DFT results

[r²SCAN+rVV10] Ga18In11.1W6.8O64.1 glass (remark: a learned potential made the glass; this method failed its lab check; its conductivities tend to be low): Allen-Feldman thermal conductivity (100 K) = 0.401 W/(m K), Allen-Feldman thermal conductivity (150 K) = 0.519 W/(m K), Allen-Feldman thermal conductivity (200 K) = 0.597 W/(m K), Allen-Feldman thermal conductivity (250 K) = 0.650 W/(m K), Allen-Feldman thermal conductivity (400 K) = 0.737 W/(m K), Allen-Feldman thermal conductivity (500 K) = 0.765 W/(m K)
[r²SCAN+rVV10] amorphous Ge11Sb10Te79 (remark: a learned potential made the glass; this method failed its lab check; its conductivities tend to be low): Allen-Feldman thermal conductivity (100 K) = 0.131 W/(m K), Allen-Feldman thermal conductivity (150 K) = 0.135 W/(m K), Allen-Feldman thermal conductivity (200 K) = 0.137 W/(m K), Allen-Feldman thermal conductivity (250 K) = 0.137 W/(m K), Allen-Feldman thermal conductivity (400 K) = 0.138 W/(m K), Allen-Feldman thermal conductivity (500 K) = 0.138 W/(m K)
[r²SCAN+rVV10] Bi13Ta12.4Zr8O66.6 glass (remark: a learned potential made the glass; this method failed its lab check; its conductivities tend to be low): Allen-Feldman thermal conductivity (100 K) = 0.330 W/(m K), Allen-Feldman thermal conductivity (150 K) = 0.453 W/(m K), Allen-Feldman thermal conductivity (200 K) = 0.546 W/(m K), Allen-Feldman thermal conductivity (250 K) = 0.612 W/(m K), Allen-Feldman thermal conductivity (400 K) = 0.719 W/(m K), Allen-Feldman thermal conductivity (500 K) = 0.753 W/(m K)
[r²SCAN+rVV10] La20.2Si9.9Al8O62 glass (remark: a learned potential made the glass; this method failed its lab check; its conductivities tend to be low): Allen-Feldman thermal conductivity (600 K) = 0.775 W/(m K)
[r²SCAN+rVV10] amorphous Hf60Al25Sc15 oxynitride with 50% N (remark: a learned potential made the glass; this method failed its lab check; its conductivities tend to be low): Allen-Feldman thermal conductivity (100 K) = 0.370 W/(m K), Allen-Feldman thermal conductivity (150 K) = 0.519 W/(m K), Allen-Feldman thermal conductivity (200 K) = 0.639 W/(m K), Allen-Feldman thermal conductivity (250 K) = 0.729 W/(m K), Allen-Feldman thermal conductivity (400 K) = 0.880 W/(m K), Allen-Feldman thermal conductivity (500 K) = 0.929 W/(m K)
[r²SCAN+rVV10] (Al0.85Y0.15)2O3 glass (remark: a learned potential made the glass; this method failed its lab check; its conductivities tend to be low): Allen-Feldman thermal conductivity (600 K) = 1.58 W/(m K)
[r²SCAN+rVV10] (La0.76Sc0.24)2O3 glass (remark: a learned potential made the glass; this method failed its lab check; its conductivities tend to be low): Allen-Feldman thermal conductivity (600 K) = 0.869 W/(m K)
[r²SCAN+rVV10] SiB0.707N0.732 glass (2.800 g/cm3) (remark: a learned potential made the glass; this method failed its lab check; its conductivities tend to be low): Allen-Feldman thermal conductivity (100 K) = 0.442 W/(m K), Allen-Feldman thermal conductivity (150 K) = 0.668 W/(m K), Allen-Feldman thermal conductivity (200 K) = 0.825 W/(m K), Allen-Feldman thermal conductivity (250 K) = 0.933 W/(m K), Allen-Feldman thermal conductivity (400 K) = 1.10 W/(m K), Allen-Feldman thermal conductivity (500 K) = 1.16 W/(m K)
[r²SCAN+rVV10] amorphous Ta50Ti32Bi18 oxide (remark: a learned potential made the glass; this method failed its lab check; its conductivities tend to be low): Allen-Feldman thermal conductivity (600 K) = 0.871 W/(m K)
[r²SCAN+rVV10] Sn19.1Si10.2Al4.8O65.9 glass (remark: a learned potential made the glass; this method failed its lab check; its conductivities tend to be low): Allen-Feldman thermal conductivity (100 K) = 0.362 W/(m K), Allen-Feldman thermal conductivity (150 K) = 0.486 W/(m K), Allen-Feldman thermal conductivity (200 K) = 0.573 W/(m K), Allen-Feldman thermal conductivity (250 K) = 0.635 W/(m K), Allen-Feldman thermal conductivity (400 K) = 0.736 W/(m K), Allen-Feldman thermal conductivity (500 K) = 0.769 W/(m K)
[r²SCAN+rVV10] antimony-sulfur glass (46 at.% Sb and 54 at.% S) (remark: a learned potential made the glass; this method failed its lab check; its conductivities tend to be low): Allen-Feldman thermal conductivity (600 K) = 0.196 W/(m K)
[r²SCAN+rVV10] Si31.8Al9O23.7N35.5 glass (remark: a learned potential made the glass; this method failed its lab check; its conductivities tend to be low): Allen-Feldman thermal conductivity (100 K) = 0.484 W/(m K), Allen-Feldman thermal conductivity (150 K) = 0.767 W/(m K), Allen-Feldman thermal conductivity (200 K) = 0.983 W/(m K), Allen-Feldman thermal conductivity (250 K) = 1.14 W/(m K), Allen-Feldman thermal conductivity (400 K) = 1.43 W/(m K), Allen-Feldman thermal conductivity (500 K) = 1.53 W/(m K)
[r²SCAN+rVV10] Hf21.4Zr14.8O46.6N17.2 glass (remark: a learned potential made the glass; this method failed its lab check; its conductivities tend to be low): Allen-Feldman thermal conductivity (600 K) = 1.01 W/(m K)
[r²SCAN+rVV10] Si27.9La8.5Al4O29.8N29.8 glass (remark: a learned potential made the glass; this method failed its lab check; its conductivities tend to be low): Allen-Feldman thermal conductivity (100 K) = 0.365 W/(m K), Allen-Feldman thermal conductivity (150 K) = 0.548 W/(m K), Allen-Feldman thermal conductivity (200 K) = 0.686 W/(m K), Allen-Feldman thermal conductivity (250 K) = 0.789 W/(m K), Allen-Feldman thermal conductivity (400 K) = 0.969 W/(m K), Allen-Feldman thermal conductivity (500 K) = 1.03 W/(m K)
[r²SCAN+rVV10] Si23.4P5.8Ca4.8O66 glass (remark: a learned potential made the glass; this method failed its lab check; its conductivities tend to be low): Allen-Feldman thermal conductivity (600 K) = 0.992 W/(m K)
[r²SCAN+rVV10] Hf19.1La8.5Al3.9Ti3.9O64.6 glass (remark: a learned potential made the glass; this method failed its lab check; its conductivities tend to be low): Allen-Feldman thermal conductivity (100 K) = 0.393 W/(m K), Allen-Feldman thermal conductivity (150 K) = 0.541 W/(m K), Allen-Feldman thermal conductivity (200 K) = 0.652 W/(m K), Allen-Feldman thermal conductivity (250 K) = 0.733 W/(m K), Allen-Feldman thermal conductivity (400 K) = 0.863 W/(m K), Allen-Feldman thermal conductivity (500 K) = 0.903 W/(m K)